Calculated properties

[PBEsol on HSE06 geometries] periclase (MgO), Ti_Mg–V_O pair, charge +1, spin 1/2, about C2v symmetry, nucleus: O with 5 Mg at 2.11 to 2.12 Å and 1 Ti at 2.13 Å, 2.13 Å from the atom with the most spin (remark: the sign means little, as η is near 1): ¹⁷O quadrupole coupling constant = 0.77 MHz
[r2SCAN on HSE06 geometries] sapphire (Al2O3), La_Al–Cu_i pair, charge +3, spin 1, about C1 symmetry, nucleus: O with 1 Cu at 1.87 Å, 3 Al at 1.89 to 2.11 Å and 1 La at 2.53 Å, 1.87 Å from the atom with the most spin: ¹⁷O quadrupole coupling constant = -3.81 MHz, spin density integrated over the atom's Voronoi cell = 0.191 electrons